First-principles data

* a-SiO$_2$ (4.1 OH/nm²), HfCl4 adsorbed on a full inhibitor layer of butyltrihydroxysilane (bound by Si(nBu)(OH)3 + H* → SiC4H11O2* + H2O; 2.8 per nm²), less one molecule per cell,, 1.45 nm² cell: transition-state theory on optB88-vdW//r2SCAN+rVV10 (remark: not checked against measurements; one patch of a glass that a learned potential made; the slab has a lower form; with estimated vibrations) Arrhenius parameter E$_a$ of molecular desorption at 250 °C 1.74 eV, log10[k$_{des}$,mol (s⁻¹)] at 150 °C -2.3, log10[k$_{des}$,mol (s⁻¹)] at 250 °C 1.7, log10[k$_{des}$,mol (s⁻¹)] at 350 °C 4.4
* bare Ru(0001) surface, (benzene)(1,3-cyclohexadiene)ruthenium adsorbed, 1.01 nm² cell: transition-state theory on rev-vdW-DF2//r2SCAN+rVV10 (remark: this method missed its lab check on desorption; crowded by its periodic images; the adsorbed molecule has a nearly broken bond) Arrhenius parameter E$_a$ of molecular desorption at 250 °C 3.50 eV, log10[k$_{des}$,mol (s⁻¹)] at 150 °C -21.9, log10[k$_{des}$,mol (s⁻¹)] at 250 °C -13.9, log10[k$_{des}$,mol (s⁻¹)] at 350 °C -8.5, log10[k$_{des}$,mol (s⁻¹)] at 450 °C -4.7
* bare W(110) surface, (tert-butylimido)tris(dimethylamido)tantalum adsorbed on a full inhibitor layer of aniline (bound by aniline → C6H6N* + ½ H2; 2.0 per nm²), less one molecule per cell,, 1.48 nm² cell: transition-state theory on rev-vdW-DF2//r2SCAN+rVV10 (remark: not checked against measurements; with estimated vibrations) Arrhenius parameter E$_a$ of molecular desorption at 250 °C 2.04 eV, log10[k$_{des}$,mol (s⁻¹)] at 150 °C -0.5, log10[k$_{des}$,mol (s⁻¹)] at 250 °C 4.2, log10[k$_{des}$,mol (s⁻¹)] at 350 °C 7.3
* amorphous Si3N4 with 4.3 NH2 and 4.3 NH per nm², bis(ethylcyclopentadienyl)ruthenium adsorbed on a full inhibitor layer of 1,2,4-triazole (bound by triazole + NH2* → C2H2N3* + NH3; 3.4 per nm²), less one molecule per cell,, 1.16 nm² cell: transition-state theory on r2SCAN+rVV10 (remark: not checked against measurements; one patch of a glass that a learned potential made; the slab has a lower form; with estimated vibrations) Arrhenius parameter E$_a$ of molecular desorption at 250 °C 1.01 eV, log10(ν$_{des}$ / s⁻¹) for desorption of the intact molecule at 250 °C 18.2, log10[k$_{des}$,mol (s⁻¹)] at 150 °C 6.2, log10[k$_{des}$,mol (s⁻¹)] at 250 °C 8.5, log10[k$_{des}$,mol (s⁻¹)] at 350 °C 10.0
* a-Al$_2$O$_3$ (7.2 OH/nm²), thiophene adsorbed, 1.11 nm² cell: transition-state theory on HSE06-D3(BJ)//r2SCAN+rVV10 (remark: not checked against measurements; includes a surface proton's move; one patch of a glass that a learned potential made; the slab has a lower form) Arrhenius parameter E$_a$ of molecular desorption at 250 °C 0.76 eV, log10[k$_{des}$,mol (s⁻¹)] at 150 °C 6.9, log10[k$_{des}$,mol (s⁻¹)] at 250 °C 8.6, log10[k$_{des}$,mol (s⁻¹)] at 350 °C 9.8, log10[k$_{des}$,mol (s⁻¹)] at 450 °C 10.6
* a-TiO$_2$ (4.1 OH/nm²), MoO2Cl2 adsorbed on a full inhibitor layer of bis(dimethylamino)dimethylsilane (bound by SiMe2(NMe2)2 + H* → SiC4H12N* + C2H7N; 2.0 per nm²), less one molecule per cell,, 1.46 nm² cell: transition-state theory on HSE06-D3(BJ)//r2SCAN+rVV10 (remark: not checked against measurements; one patch of a glass that a learned potential made; with estimated vibrations) Arrhenius parameter E$_a$ of molecular desorption at 400 °C 1.18 eV, log10[k$_{des}$,mol (s⁻¹)] at 250 °C 5.9, log10[k$_{des}$,mol (s⁻¹)] at 400 °C 8.5, log10[k$_{des}$,mol (s⁻¹)] at 550 °C 10.1
* a-HfO$_2$ (6.7 OH/nm²), H2O adsorbed on a full inhibitor layer of (dimethylamino)trimethylsilane (bound by SiMe3(NMe2) + H* → SiC3H9* + C2H7N; 2.5 per nm²), 1.19 nm² cell: transition-state theory on HSE06-D3(BJ)//r2SCAN+rVV10 (remark: r2SCAN+rVV10 missed its lab check on layers' densities and losses; one patch of a glass that a learned potential made) Arrhenius parameter E$_a$ of molecular desorption at 250 °C 0.77 eV, log10[k$_{des}$,mol (s⁻¹)] at 150 °C 7.3, log10[k$_{des}$,mol (s⁻¹)] at 250 °C 9.1, log10[k$_{des}$,mol (s⁻¹)] at 350 °C 10.3, log10[k$_{des}$,mol (s⁻¹)] at 450 °C 11.1
* bare TiN(100) slab, hydridodimethylaluminium adsorbed, 1.16 nm² cell: transition-state theory on rev-vdW-DF2//r2SCAN+rVV10 (remark: not checked against measurements) Arrhenius parameter E$_a$ of molecular desorption at 250 °C 2.11 eV, log10[k$_{des}$,mol (s⁻¹)] at 150 °C -6.0, log10[k$_{des}$,mol (s⁻¹)] at 250 °C -1.2, log10[k$_{des}$,mol (s⁻¹)] at 350 °C 2.0, log10[k$_{des}$,mol (s⁻¹)] at 450 °C 4.4
* bare Cu(111) surface, trimethoxy(propyl)silane adsorbed, 1.48 nm² cell: transition-state theory on optB88-vdW//r2SCAN+rVV10 (remark: not checked against measurements) Arrhenius parameter E$_a$ of molecular desorption at 250 °C 1.01 eV, log10[k$_{des}$,mol (s⁻¹)] at 150 °C 6.6, log10[k$_{des}$,mol (s⁻¹)] at 250 °C 8.9, log10[k$_{des}$,mol (s⁻¹)] at 350 °C 10.5, log10[k$_{des}$,mol (s⁻¹)] at 450 °C 11.6
* a-Ta$_2$O$_5$ (4.7 OH/nm²), bis(ethylcyclopentadienyl)ruthenium adsorbed on a full inhibitor layer of butanethiol (bound by BuSH + OH* → C4H9S* + H2O; 3.1 per nm²), 1.27 nm² cell: transition-state theory on r2SCAN+rVV10 (remark: not checked against measurements; one patch of a glass that a learned potential made; the slab has a lower form; with estimated vibrations) Arrhenius parameter E$_a$ of molecular desorption at 250 °C 0.73 eV, log10(ν$_{des}$ / s⁻¹) for desorption of the intact molecule at 250 °C 18.2, log10[k$_{des}$,mol (s⁻¹)] at 150 °C 9.5, log10[k$_{des}$,mol (s⁻¹)] at 250 °C 11.2, log10[k$_{des}$,mol (s⁻¹)] at 350 °C 12.3